Computed values

DD-PBE0 on HSE06 geometries gives a gallium–oxygen divacancy (V<sub>Ga</sub>–V<sub>O</sub>) in IGZO (InGaZnO<sub>4</sub>) (space group P2/m) (Ga and Zn ordered in rows, charge 0, spin 1/2, on the O site with 2 Ga and 2 Zn at a mean 1.99 Å, about C1 symmetry, nucleus: Zn with 4 O at 1.91 to 2.00 Å, 2.34 Å from the atom with the most spin) a quadrupole coupling constant of ⁶⁷Zn of -14.4 MHz and an integrated spin magnetization in the atom's Voronoi volume of 0.014 electrons.

DD-PBE0 on HSE06 geometries gives Ag replacing Zn (Ag<sub>Zn</sub>) in wurtzite zinc oxide (charge 0, spin 1/2, about C3v symmetry, nucleus: Zn with 4 O at 1.96 to 2.00 Å, 3.26 Å from the atom with the most spin, mean of 3 alike) a quadrupole coupling constant of ⁶⁷Zn of 8.60 MHz and an integrated spin magnetization in the atom's Voronoi volume of 0.002 electrons.